DFT results

Task: estimate the HSE06 result for Pd4PtAg3 (space group Pm, No. 6) (remark: doubtful: it includes the strain energy of another functional's geometry).
Answer: ΔE_mix vs. Amm2 Pt5Ag3 and Amm2 Pd5Ag3 -2.531 meV/atom